Computed values

When the reaction Ni(iPr-amd)2* → Ni(CH3CH(CH2)NC(CH3)NCH(CH3)CH3)(iPr-amd)* + H* on Al/Ni-terminated NiAl(110) precovered with 8.5 H per nm² (1.64 nm² cell, iPr-amd: N,N'-diisopropylacetamidinate) is calculated with harmonic transition-state theory on rev-vdW-DF2 (remark: this method missed its lab check on clean surfaces' barriers; any barrier to entering the layer is left out; may be too fast, as any rise to the separated fragments isn't counted), the log10 of the reactive sticking probability at 300 °C, assuming no blocking by the layer is -9.3.

We ran harmonic transition-state theory on RPBE//rev-vdW-DF2 on the reaction Ru(EtCp)(dmpd)* → Ru(dmpd)* + (EtCp)* on Ru(0001) precovered with 5.0 O per nm² (1.59 nm² cell, dmpd: 2,4-dimethylpentadienyl) (remark: the saddle is mainly another motion than the bond's breaking; may be too fast, as any rise to the separated fragments isn't counted) and found that its log10 of the reactive sticking probability at 300 °C, assuming no blocking by the layer is -25.8.

We ran harmonic transition-state theory on rev-vdW-DF2 on splitting of chemisorbed HF into fluorine and hydrogen adatoms on Rh(111) pre-covered by fluorine at 13.9 atoms/nm² (1.01 nm² cell) (remark: this method missed its lab check on clean surfaces' barriers) and found that its log10 of the reactive sticking probability at 300 °C, assuming no blocking by the layer is -22.3.

We ran harmonic transition-state theory on optB88-vdW//rev-vdW-DF2 on Si2H6* dissociation into SiH3SiH2* and H* on the Si-terminated (112) surface of tetragonal MoSi2 with 12.1 preadsorbed O atoms per nm² (1.24 nm² cell) (remark: the same calculation in rev-vdW-DF2 missed its lab check on clean surfaces' barriers; the layer has a lower arrangement that the search missed; the surface itself rearranges; may include a further rebuilding of the surface) and found that its log10 of the reactive sticking probability at 300 °C, assuming no blocking by the layer is -7.8.

When the elementary step MoF6* → MoF5* + F* on H-covered Mo(321) with 10.8 preadsorbed H atoms per nm² (1.11 nm² cell) is calculated with harmonic transition-state theory on rev-vdW-DF2 (remark: this method missed its lab check on clean surfaces' barriers; may be too fast, as any rise to the separated fragments isn't counted; further bonds break past the saddle), the log10 of the reactive sticking probability at 300 °C, assuming no blocking by the layer is 0.0.

We ran harmonic transition-state theory on rev-vdW-DF2 on the reaction HF* → F* + H* on Ir(211) precovered with 14.6 F per nm² (1.09 nm² cell) (remark: this method missed its lab check on clean surfaces' barriers; the layer has a lower arrangement that the search missed; the layer rearranges into a higher form than its reference, and a lower one may exist; only an estimate, as no saddle converged) and found that its log10 of the reactive sticking probability at 300 °C, assuming no blocking by the layer is -14.0.

We ran harmonic transition-state theory on rev-vdW-DF2 on the reaction AlH2(acac)* → AlH2* + acac* on Al-terminated θ-CuAl2(001) (acac: acetylacetonate) (remark: this method missed its lab check on barriers; DFT didn't follow the whole path) and found that its log10 of the reactive sticking coefficient at 300 °C is 0.0.

We ran harmonic transition-state theory on r2SCAN+rVV10//rev-vdW-DF2 on the reaction Ti(N(CH3)2)2Cl2* → Ti(N(CH3)2)Cl2* + N(CH3)2* on Si-terminated C54-TiSi2(111) precovered with 17.6 Si per nm² (1.36 nm² cell) (remark: the same calculation in rev-vdW-DF2 missed its lab check on clean surfaces' barriers; the layer has a lower arrangement that the search missed; the saddle has no imaginary mode on a rigid slab; counts from the reactant's rearranged layer; the search may have missed a lower arrangement of the layer; DFT didn't follow the whole path) and found that its log10 of the reactive sticking coefficient at 300 °C is -1.2.

We ran harmonic transition-state theory on RPBE//rev-vdW-DF2 on the reaction Co(iPr-amd)2* → Co(iPr-amd)* + iPr-amd* on Al/Co-terminated CoAl(110) (iPr-amd: N,N'-diisopropylacetamidinate) (remark: the saddle has no imaginary mode on a rigid slab; the program warned about an electronic state; may be bound too weakly, as this method favours another spin; DFT didn't follow the whole path) and found that its log10 of the reactive sticking coefficient at 300 °C is -29.5.

We ran harmonic transition-state theory on rev-vdW-DF2 on the reaction Al(C2H5)3* → Al(C2H5)2* + C2H5* on Al-terminated RuAl(100) precovered with 15.8 O per nm² (1.07 nm² cell) (remark: this method missed its lab check on clean surfaces' barriers; the surface itself rearranges; may include a further rebuilding of the surface; may be too fast, as any rise to the separated fragments isn't counted) and found that its log10 of the reactive sticking probability at 300 °C, assuming no blocking by the layer is 0.0.